Computed values

Task: estimate the HSE06 on r²SCAN geometries result for an O atom (bonded to 1 In and 3 Ga; to 3 Ga without the defect; 2.43 Å from the defect) at interstitial H (charge -1; as H on metal; nearest metals Ga at 1.7 Å, In at 2.1 Å, Ga at 2.5 Å, Ga at 3.1 Å and Ga at 3.4 Å) in amorphous In-Ga mixed oxide with a molar In-to-Ga ratio of 1:2 (remark: such values missed their lab check; a learned potential made the glass; usually not the lowest form at this charge).
Answer: C_Q (e²qQ/h) of ¹⁷O 3.17 MHz

Q: What does HSE06 on r²SCAN geometries give for an O atom (bonded to 2 In and 1 Zn at 1.88 to 2.09 Å) in amorphous In-Ga-Zn oxide (In:Ga:Zn = 2:1:3) (defect-free, quenched sample 4) (remark: such values missed their lab check; a learned potential made the glass)?
A: The C_Q (e²qQ/h) of ¹⁷O is 5.65 MHz.

Q: What does LAK on r²SCAN geometries give for an O atom (of a hydroxyl; neighbours In at 2.30 Å (which has 6 O), In at 2.31 Å (6 O); H at 0.975 Å; 0.98 Å from the defect) at interstitial H (charge -1; as a hydroxyl; nearest metals In at 2.7 Å, In at 2.8 Å, Zn at 2.9 Å, In at 3.2 Å and In at 3.3 Å) in amorphous In-Ga-Zn oxide (In:Ga:Zn = 10:1:1) (remark: such values missed their lab check; a learned potential made the glass; it may ionize in a larger cell; metals trap two of the electrons, and in HSE06 such forms are almost never as stable as charge +1; the sign means little, as η is near 1)?
A: The C_Q (e²qQ/h) of ¹⁷O is -6.71 MHz and the electric-field-gradient (EFG) asymmetry η is 0.86.

Q: What does r2SCAN meta-GGA give for an O atom (bonded to 3 In; 3.23 Å from the defect) at two interstitial H from a split H2 (charge 0; as one H on metal and a hydroxyl; the metals nearest to either H are In at 1.7 Å, Ga at 2.5 Å, In at 2.7 Å, In at 2.8 Å and In at 3.0 Å) in amorphous In-Ga mixed oxide with a molar In-to-Ga ratio of 2:1 (remark: such values missed their lab check; a learned potential made the glass)?
A: The C_Q (e²qQ/h) of ¹⁷O is 4.39 MHz and the electric-field-gradient (EFG) asymmetry η is 0.35.

Task: estimate the HSE06 on r²SCAN geometries result for an O atom (bonded to 4 In; 2.47 Å from the defect) at an O vacancy holding one H (charge -1; as H on metal; the missing O was bonded to 3 In and 1 Ga; nearest metals Ga at 1.6 Å, In at 1.8 Å, In at 2.3 Å, In at 2.7 Å and In at 3.4 Å) in a-In–Ga–Zn–O with cation ratio In:Ga:Zn = 3:1:1 (remark: such values missed their lab check; a learned potential made the glass; metals trap two of the electrons, and in HSE06 such forms are almost never as stable as charge +1).
Answer: C_Q (e²qQ/h) of ¹⁷O 3.01 MHz

Task: estimate the HSE06 on r²SCAN geometries result for an O atom (bonded to 1 In and 3 Zn at 1.92 to 2.27 Å) in amorphous In-Ga-Zn oxide (In:Ga:Zn = 5:1:6) (defect-free, quenched sample 6) (remark: such values missed their lab check; a learned potential made the glass; the sign means little, as η is near 1).
Answer: C_Q (e²qQ/h) of ¹⁷O 1.17 MHz

Q: What does r2SCAN meta-GGA give for an O atom (bonded to 1 In, 1 Ga and 2 Zn; 3.88 Å from the defect) at an O vacancy (charge +2; the missing O was bonded to 2 Ga and 1 Zn; nearest metals Ga at 1.8 Å, Zn at 1.9 Å, Ga at 2.7 Å, In at 3.1 Å and Zn at 3.1 Å) in a-In–Ga–Zn–O with cation ratio In:Ga:Zn = 1:3:6 (remark: such values missed their lab check; a learned potential made the glass)?
A: The C_Q (e²qQ/h) of ¹⁷O is 1.41 MHz and the electric-field-gradient (EFG) asymmetry η is 0.57.

Task: estimate the r2SCAN meta-GGA result for an O atom (bonded to 1 In, 1 Ga and 1 Zn; 3.84 Å from the defect) at interstitial H (charge +1; as a hydroxyl; nearest metals Zn at 2.4 Å, Ga at 2.7 Å, Zn at 2.8 Å, Ga at 2.8 Å and Zn at 2.9 Å) in low-density a-InGaZnO4 model with ρ = 5.53 g·cm⁻³ (remark: such values missed their lab check; a learned potential made the glass).
Answer: C_Q (e²qQ/h) of ¹⁷O 5.68 MHz and electric-field-gradient (EFG) asymmetry η 0.43

Task: estimate the LAK on r²SCAN geometries result for an O atom (bonded to 2 In and 1 Ga; 2.60 Å from the defect) at an O vacancy holding two H (charge +2; as one H on metal and a hydroxyl; the missing O was bonded to 2 In and 2 Ga; nearest metals Ga at 1.9 Å, Ga at 2.4 Å, In at 2.5 Å, In at 3.0 Å and In at 3.4 Å) in a-In–Ga–Zn–O with cation ratio In:Ga:Zn = 2:3:1 (remark: such values missed their lab check; a learned potential made the glass).
Answer: C_Q (e²qQ/h) of ¹⁷O 5.80 MHz

Q: What does HSE06 on r²SCAN geometries give for an O atom (bonded to 3 Ga; 2.01 Å from the defect) at an O vacancy with two H 4.0 and 5.8 Å away (charge +2; as one H on metal and a hydroxyl; the missing O was bonded to 3 Ga; the metals nearest to the vacant site are Ga at 2.1 Å, Ga at 2.2 Å, Ga at 2.6 Å, Ga at 2.8 Å and Ga at 3.0 Å) in amorphous In-Ga oxide (In:Ga = 1:5) (remark: such values missed their lab check; a learned potential made the glass; includes a lasting rearrangement of the glass)?
A: The C_Q (e²qQ/h) of ¹⁷O is 6.48 MHz.

Task: estimate the r2SCAN meta-GGA result for an O atom (bonded to 2 In and 1 Zn; 3.98 Å from the defect) at an O vacancy with one H 2.2 Å away (charge -1; as H on metal; the missing O was bonded to 2 In and 1 Zn; the metals nearest to the vacant site are Zn at 1.7 Å, In at 1.7 Å, In at 1.9 Å, Zn at 3.1 Å and Zn at 3.5 Å) in amorphous In-Zn mixed oxide with a molar In-to-Zn ratio of 1:1 (remark: such values missed their lab check; a learned potential made the glass; it may ionize in a larger cell; metals trap two of the electrons, and in HSE06 such forms are almost never as stable as charge +1).
Answer: C_Q (e²qQ/h) of ¹⁷O 5.13 MHz and electric-field-gradient (EFG) asymmetry η 0.33

Task: estimate the HSE06 on r²SCAN geometries result for an O atom (neighbours Ga at 1.87 Å (which has 4 O), Ga at 1.88 Å (4 O), Ga at 2.03 Å (3 O); 2.61 Å from the defect) at an O vacancy holding one H (charge -1; as H on metal; the missing O was bonded to 2 Ga and 1 Zn; nearest metals Ga at 1.7 Å, Ga at 2.0 Å, Zn at 2.2 Å, Ga at 3.6 Å and Ga at 3.6 Å) in amorphous Ga-Zn mixed oxide with a molar Ga-to-Zn ratio of 1:1 (remark: such values missed their lab check; a learned potential made the glass; metals trap two of the electrons).
Answer: C_Q (e²qQ/h) of ¹⁷O 5.39 MHz and electric-field-gradient (EFG) asymmetry η 0.29

Task: estimate the r2SCAN meta-GGA result for an O atom (bonded to 1 In and 2 Ga; 3.44 Å from the defect) at an O vacancy holding one H (charge -1; as H on metal; the missing O was bonded to 3 Ga; nearest metals Ga at 1.7 Å, Ga at 1.7 Å, Ga at 1.7 Å, Ga at 3.5 Å and Ga at 3.7 Å) in a-In–Ga–Zn–O with cation ratio In:Ga:Zn = 1:4:1 (remark: such values missed their lab check; a learned potential made the glass; metals trap two of the electrons, and in HSE06 such forms are almost never as stable as charge +1).
Answer: C_Q (e²qQ/h) of ¹⁷O 5.14 MHz and electric-field-gradient (EFG) asymmetry η 0.31

Q: What does HSE06 on r²SCAN geometries give for an O atom (bonded to 2 In, 1 Ga and 1 Zn; to 1 In, 1 Ga and 1 Zn without the defect; 2.88 Å from the defect) at an O vacancy (charge 0; the missing O was bonded to 1 In, 1 Ga and 2 Zn; nearest metals Ga at 1.6 Å, In at 1.6 Å, Zn at 2.7 Å, Zn at 2.9 Å and Ga at 3.1 Å) in a-In–Ga–Zn–O with cation ratio In:Ga:Zn = 1:1:2 (remark: such values missed their lab check; a learned potential made the glass)?
A: The C_Q (e²qQ/h) of ¹⁷O is 1.93 MHz.

Task: estimate the r2SCAN meta-GGA result for an O atom (bonded to 2 Ga and 1 Zn at 1.80 to 2.03 Å) in amorphous Ga-Zn mixed oxide with a molar Ga-to-Zn ratio of 5:1 (quenched, defect-free, sample ID 7) (remark: such values missed their lab check; a learned potential made the glass).
Answer: C_Q (e²qQ/h) of ¹⁷O 3.95 MHz and electric-field-gradient (EFG) asymmetry η 0.62

Q: What does r2SCAN meta-GGA give for an O atom (bonded to 3 Ga at 1.83 to 1.91 Å) in amorphous Ga2O3 (a-Ga2O3) (quenched, defect-free, sample ID 8) (remark: such values missed their lab check; a learned potential made the glass)?
A: The C_Q (e²qQ/h) of ¹⁷O is 5.73 MHz and the electric-field-gradient (EFG) asymmetry η is 0.12.